Calculated properties

| Compound | Symmetry | Method | Result |
|---|---|---|---|
| OsP4Ru | P2/m | r²SCAN | density-of-states mass of conduction electrons 1.5 m_0; effective density of states in the conduction band at 300 K 4.5e+19 cm^-3; energy of the next conduction band above the lowest one 0.35 eV; mh* 0.47 m_0; mh* (DOS) 0.73 m_0; hole effective density of states (Nv) at 300 K 1.6e+19 cm^-3 |
| BaGeO5Ru | C2/c | r²SCAN | density-of-states mass of conduction electrons 1.6 m_0; effective density of states in the conduction band at 300 K 5.3e+19 cm^-3; energy offset of the next same-spin conduction band 0.00 eV; mh* 3.6 m_0; mh* (DOS) 4.3 m_0; hole effective density of states (Nv) at 300 K 2.2e+20 cm^-3 |
| CaNi2O4 | I41/amd | r²SCAN+U | density-of-states mass of conduction electrons 1.9 m_0; effective density of states in the conduction band at 300 K 6.7e+19 cm^-3; energy offset of the next same-spin conduction band 0.00 eV; separation between the spin-up and spin-down conduction band minima 1.55 eV; mh* 1.4 m_0; mh* (DOS) 0.99 m_0 |
| ceria (CeO2) | Fm-3m | r²SCAN | density-of-states mass of conduction electrons 20 m_0; effective density of states in the conduction band at 300 K 2.3e+21 cm^-3; energy of the next conduction band above the lowest one 0.08 eV; mh* 1.5 m_0; mh* (DOS) 7.9 m_0; hole effective density of states (Nv) at 300 K 5.6e+20 cm^-3 |
| O12P3V2 | P-1 | r²SCAN+U | density-of-states mass of conduction electrons 8.3 m_0; effective density of states in the conduction band at 300 K 6e+20 cm^-3; energy offset of the next same-spin conduction band 0.00 eV; separation between the spin-up and spin-down conduction band minima 0.09 eV; mh* 28 m_0; mh* (DOS) 10 m_0 |
| Ba2O5Sc2 | Ima2 | r²SCAN | density-of-states mass of conduction electrons 0.79 m_0; effective density of states in the conduction band at 300 K 1.8e+19 cm^-3; energy of the next conduction band above the lowest one 0.93 eV; mh* 1.3 m_0; mh* (DOS) 2.2 m_0; hole effective density of states (Nv) at 300 K 8.2e+19 cm^-3 |
| thorium(IV) phosphide | I-43d | r²SCAN | density-of-states mass of conduction electrons 0.53 m_0; effective density of states in the conduction band at 300 K 9.6e+18 cm^-3; energy of the next conduction band above the lowest one 0.00 eV; mh* 0.80 m_0; mh* (DOS) 6.7 m_0; hole effective density of states (Nv) at 300 K 4.3e+20 cm^-3 |
| H2I4LaY | P-6m2 | r²SCAN+rVV10 | density-of-states mass of conduction electrons 2.7 m_0; effective density of states in the conduction band at 300 K 1.1e+20 cm^-3; energy of the next conduction band above the lowest one 0.39 eV; mh* 2.3 m_0; mh* (DOS) 5.0 m_0; hole effective density of states (Nv) at 300 K 2.8e+20 cm^-3 |
| Br5RbTi | Imm2 | r²SCAN+rVV10 | density-of-states mass of conduction electrons 15 m_0; effective density of states in the conduction band at 300 K 1.5e+21 cm^-3; energy of the next conduction band above the lowest one 0.02 eV; mh* 2.3 m_0; mh* (DOS) 2.7 m_0; hole effective density of states (Nv) at 300 K 1.1e+20 cm^-3 |
| F5RhSr | P21/c | r²SCAN | density-of-states mass of conduction electrons 5.9 m_0; effective density of states in the conduction band at 300 K 3.6e+20 cm^-3; energy of the next conduction band above the lowest one 0.00 eV; mh* (DOS) 31 m_0; hole effective density of states (Nv) at 300 K 4.3e+21 cm^-3; energy separation ΔE to the next valence band 0.00 eV |
| K2Y2SnS6 | C2/m | r²SCAN+rVV10 | density-of-states mass of conduction electrons 1.7 m_0; effective density of states in the conduction band at 300 K 5.8e+19 cm^-3; energy of the next conduction band above the lowest one 1.64 eV; mh* 1.3 m_0; mh* (DOS) 2.5 m_0; hole effective density of states (Nv) at 300 K 9.9e+19 cm^-3 |
| C6H10N4O4 | P-1 | r²SCAN+rVV10 | density-of-states mass of conduction electrons 3.3 m_0; effective density of states in the conduction band at 300 K 1.5e+20 cm^-3; energy of the next conduction band above the lowest one 0.25 eV; mh* 11 m_0; mh* (DOS) 12 m_0; hole effective density of states (Nv) at 300 K 1e+21 cm^-3 |